Compound & Symmetry & Case & Theory & Remark & Result & experimental value \\
\hline
trigonal Sn$_4$SSe$_6$Te & P3m1 & - & r2SCAN+D3(BJ) & - & elastic stiffness coefficient c$_{33}$ 28.34 GPa; elastic stiffness coefficient c$_{44}$ 8.57 GPa; isotropic Poisson ratio (VRH) 0.265 & - \\
cubic Au$_4$GeSb$_3$ & Pm$\bar{3}$m & - & DFT (LDA) & - & electronic DOS in a window of about ±0.2 eV centered on the Fermi energy 0.450 states/eV per atom & - \\
Tl3AsS3 & R3m & +0.8% biaxial strain in the (0001) plane & GW (G0W0@PBE) & - & calculated band-gap energy 1.31 eV & - \\
rhombohedral PuB$_2$C & R$\bar{3}$m & (10$\bar{1}$0) plane strained biaxially by +4.5% & DFT-r2SCAN & - & total magnetic moment per atom 1.20 μ_B/atom & - \\
Y3PdIn5 & P-62m & -1.5% uniaxial strain along [1-100] & DFT-PBEsol & - & electronic DOS in a window of about ±0.2 eV centered on the Fermi energy 0.304 states/eV per atom; strain energy 1.700 meV/atom; σ (uniaxial, tension positive) -1.648 GPa & - \\
CdI2-type SiS2 & P-3m1 & +6.75% shear strain between [0001] and [1-100] & DD-RSH-CAM & - & calculated band-gap energy 2.39 eV & - \\
MgCl2 & - & sheet & DFT-PBEsol & - & ionization energy 8.21 eV & - \\
La5PSb4 & I4/mmm & +3.6% biaxial strain in the (001) plane & PET-OMat-S (machine-learned potential) & - & strain energy 32.62 meV/atom; average in-plane stress (tensile positive) 3.931 GPa & - \\
Ta3WB4 & Pm & - & DFT-PBEsol & - & volume per atom 10.9 Å^3/atom & - \\
PdNi3Au3In3 & P3m1 & -0.8% biaxial strain in the (0001) plane & SOGGA11 & - & volume per atom 17.9 Å^3/atom & - \\
triclinic C$_{10}$H$_{10}$Cl$_2$HgN$_6$O$_2$ & P$\bar{1}$ & P = 1.5 GPa & r2SCAN+D3(BJ) & without LO-TO splitting & highest Γ-point phonon frequency 3553 cm^-1 & - \\
tetragonal AgIn$_2$AsSe$_2$ & I$\bar{4}$m2 & - & DFT-PBEsol & - & wavenumber of the lowest-lying optical phonon at the Brillouin zone centre (negative if imaginary) 30.63 cm^-1 & - \\
V2Pt6B & Fm-3m & - & DFT-r2SCAN & - & density ρ 16.29 g/cm^3; mean distance to the closest neighbouring atom 2.250 angstrom; cell length a 8.059 angstrom; mean distance between the vanadium site and the 12 closest atoms 2.850 angstrom & - \\
polar orthorhombic hafnium oxide & Pca2$_1$ & - & mBJ & - & m$_e$* 2.40 m0 & - \\
cubic Ti$_7$Te & Fm$\bar{3}$m & P = 12 GPa & rSCAN & - & calculated band-gap energy 0.00 eV & - \\
orthorhombic lithium cyanide & Pnma & +3.6% shear deformation between [001] and [010] & PET-MAD-S 1.6 (machine-learned potential) & - & strain energy 0.146 meV/atom; shearing stress 0.070 GPa & - \\
SmHO2 & P21/m & - & DFT-r2SCAN & - & total magnetic moment per atom 1.25 μ_B/atom & - \\
monoclinic C$_4$O$_2$Se$_4$ & P2$_1$/c & P = 6 GPa & rVV10 & - & calculated band-gap energy 1.78 eV & - \\
orthorhombic Fe$_7$Pt & Cmmm & constrained to the Fe$_7$Ni lattice & DFT-PBEsol & - & total magnetic moment per atom 1.91 μ_B/atom & - \\
β-tridymite silica & - & +1.5% shear deformation between [11$\bar{2}$0] and [0001] & HSE06+BSE & - & E$_B$ of the lowest-lying direct exciton 1.379 eV; refractive index at 589 nm including excitonic effects 1.496 & unstrained SiO2 (tridymite, P63/mmc): refractive index = 1.47 (mean index, high-temperature form); unstrained SiO2 (α-quartz, P3121): exciton binding energy = 0.6 eV (single crystal, approximate, absorption edge minus first exciton peak) \\
tetragonal Ni$_6$CoAl & P4/mmm & - & DFT-PBEsol & - & total magnetic moment per atom 0.48 μ_B/atom & - \\
tetragonal Ag$_6$GeSO$_8$ & I4$_1$/amd & - & DFT-HSE06 & - & calculated band-gap energy 0.79 eV & - \\
hexagonal strontium nickelate & - & P = 6 GPa & vdW-DF & - & hole effective mass m$_h$* harmonically averaged over directions 3.500 m0 & - \\
trigonal MgLaNi$_2$Sn$_2$ & P$\bar{3}$m1 & - & DFT-r2SCAN & - & density ρ 6.968 g/cm^3; mean distance to the closest neighbouring atom 2.724 angstrom; cell length a 4.365 angstrom; c lattice constant 7.483 angstrom; mean distance between the tin site and the 4 closest atoms 2.611 angstrom & - \\
triclinic Cr$_3$NiP$_4$ & P$\bar{1}$ & - & MS-B86bl & not the ground state & electronic DOS in a window of about ±0.4 eV centered on the Fermi energy 0.493 states/eV per atom; spin polarization near E$_F$ -6.47 %; highest spin magnetic moment among all atomic sites 1.931 Bohr magnetons & - \\
orthorhombic Rh$_3$Co$_{13}$ & Cmm2 & (010) plane strained biaxially by +1% & DFT-PBEsol & - & total magnetic moment per atom 1.39 μ_B/atom & - \\
tetragonal Cs$_2$VF$_2$I$_4$ & I4/mmm & - & BEEF-vdW & - & hole effective mass m$_h$* harmonically averaged over directions 1.089 m0; highest spin magnetic moment among all atomic sites 0.996 Bohr magnetons & - \\
trigonal BaAlGeH & P3m1 & ε_[0001] = +1%, uniaxial & DFT-PBEsol & doubtful & mean high-frequency relative permittivity 15.18; long-wavelength refractive index n$_∞$ averaged over polarisation directions 3.897 & - \\
rhombohedral BaSrSbBr & R3m & - & DSH & - & calculated E$_g$ (direct) 2.323 eV & - \\
hexagonal PtAg$_3$ & P6$_3$/mmc & relaxed from Cmcm & SOGGA & - & electronic DOS in a window of about ±0.2 eV centered on the Fermi energy 0.297 states/eV per atom; polycrystalline shear modulus in the Voigt-Reuss-Hill approximation 34.10 GPa; E$_{Hill}$ 94.37 GPa; ΔE relative to I4/mmm 183.8 meV/atom; isotropic Poisson ratio (VRH) 0.384; longitudinal wave velocity of the polycrystalline aggregate 3.832 km/s & - \\
Li3YAs2 & P-3m1 & on the lattice of Li3AcAs2 & DFT-r2SCAN & - & calculated band-gap energy 0.76 eV & - \\
rhombohedral Cu$_2$Cr$_3$NbS$_8$ & R$\bar{3}$m & - & SevenNet-0 (machine-learned potential) & - & wavenumber of the lowest-lying optical phonon at the Brillouin zone centre (negative if imaginary) -66.78 cm^-1 & - \\